DFT results

When an O atom (bonded to 1 Ga and 2 Zn at 1.90 to 1.96 Å) in low-density a-InGaZnO4 model with ρ = 5.24 g·cm⁻³ (defect-free quenched configuration #6) is calculated with r²SCAN with semicore states (remark: such values missed their lab check; a learned potential made the glass), the oxygen-17 quadrupolar coupling C_Q is -2.82 MHz.
When an O atom (bonded to 2 In, 1 Ga and 1 Zn; 2.94 Å from the defect) at interstitial H (charge +1; as a hydroxyl; nearest metals In at 2.7 Å, Ga at 2.7 Å, In at 2.7 Å, In at 2.8 Å and In at 2.9 Å) in amorphous multicomponent oxide with In, Ga and Zn cations in a mole ratio of 4:1:1 is calculated with r2SCAN meta-GGA (remark: such values missed their lab check; a learned potential made the glass), the oxygen-17 quadrupolar coupling C_Q is 3.19 MHz and the electric field gradient asymmetry parameter is 0.79.
When an O atom (bonded to 4 In at 2.12 to 2.30 Å) (the higher in coupling of 2 such) in amorphous multicomponent oxide with In, Ga and Zn cations in a mole ratio of 10:1:1 (defect-free quenched configuration #4) is calculated with HSE06 on r²SCAN geometries (remark: such values missed their lab check; a learned potential made the glass; the sign means little, as η is near 1), the oxygen-17 quadrupolar coupling C_Q is -2.54 MHz.
We ran r²SCAN with semicore states on an O atom (bonded to 2 In and 2 Zn at 1.91 to 2.27 Å) in amorphous multicomponent oxide with In, Ga and Zn cations in a mole ratio of 1:1:2 (defect-free quenched configuration #2) (remark: such values missed their lab check; a learned potential made the glass) and found that its oxygen-17 quadrupolar coupling C_Q is 2.19 MHz.